formula, system, functional, TS bond length of the new C-Al bond [Å], TS bond length of the new H-N bond [Å], TS bond length of the scissile C-H bond [Å], lower bound for the imaginary frequency ν‡ at the saddle point [cm⁻¹]
clean (101̄0) AlN, "reaction C3H8(g) → CH(CH3)2* + H* (dissociative adsorption; CH(CH3)2 goes to the Al atom and H to the N atom) at two top atoms that face each other across a trough (bare Al and bare N), 1.23 nm² supercell", r2SCAN+rVV10, 2.14, 1.37, 1.44, 1339